Computed values

We ran rVV10 on InSb₅Te₉ in P1 and found that its DOS within ~0.4 eV of E_F is 0.244 states/eV per atom.

When a substitutional Sn impurity at the Ge site (SnGe) in Ti₂Ge in I4/mmm (1 in 10) is calculated with DFT-r2SCAN, the DOS within ~0.4 eV of E_F is 0.938 states/eV per atom.

We ran DFT-r2SCAN on a substitutional Si impurity at the P site (SiP) in SrGe₂P₂ in R3̄m (1 in 14) and found that its DOS within ~0.4 eV of E_F is 0.095 states/eV per atom.

When O substituting for S (site 3 of 5) in Sn4S5SeTe2 in Pm (1 in 10) is calculated with rVV10, the DOS within ~0.4 eV of E_F is 0.365 states/eV per atom.

We ran DFT-PBEsol on a neutral Sn monovacancy (VSn) (site 1 of 5) in Au₆AgSn₅ in Pm (24-atom cell) and found that its DOS within ~0.4 eV of E_F is 0.376 states/eV per atom.

When Sc4TeSe3 in Pm-3m is calculated with DFT (LDA), the DOS within ~0.4 eV of E_F is 0.715 states/eV per atom.

When Pb substituting for Al in Ba3AlO5 in I4/mcm (1 in 8) is calculated with optB86b-vdW, the DOS within ~0.4 eV of E_F is 0.802 states/eV per atom.

When a substitutional F impurity at the S site (FS) (next to 3 Ta) in HfTaS₂Te₂ in P3m1 (1 in 8) is calculated with rVV10 (remark: doubtful: a reported test of magnetic order or of stability may not show what is said of it), the DOS within ~0.4 eV of E_F is 0.430 states/eV per atom.

When a neutral N monovacancy (VN) (next to 6 Ti) in HfTiInN in P3̄m1 (32-atom cell) is calculated with r2SCAN+SOC, the DOS within ~0.4 eV of E_F is 0.501 states/eV per atom.

When a substitutional In impurity at the Zn site (InZn) in Sc₂Cu₂Zn in P4/mbm (1 in 6) is calculated with SG4, the DOS within ~0.4 eV of E_F is 0.805 states/eV per atom.

When Sc₅TeSe₅ in P1̄ is calculated with AM05, the DOS within ~0.4 eV of E_F is 0.485 states/eV per atom.

We ran DFT-r2SCAN on BaCaLa₂Rh in P4/mmm and found that its DOS within ~0.4 eV of E_F is 0.967 states/eV per atom.

We ran DFT-r2SCAN on a neutral interstitial H atom (Hᵢ) in Pd₃S₈ in R3̄ (33-atom cell) and found that its DOS within ~0.4 eV of E_F is 0.458 states/eV per atom.

When a neutral Mg monovacancy (VMg) (9-fold site) in Mg₄Ga₂N in I4₁/amd (28-atom cell) is calculated with DFT (LDA), the DOS within ~0.4 eV of E_F is 0.254 states/eV per atom.

When a neutral interstitial H atom (Hᵢ) in Y₂SnC in R3̄m (28-atom cell) is calculated with DFT-HSE06, the DOS within ~0.4 eV of E_F is 0.259 states/eV per atom.

When Co₂AuSi₄ in R3̄m is calculated with rev-vdW-DF2, the DOS within ~0.4 eV of E_F is 0.399 states/eV per atom.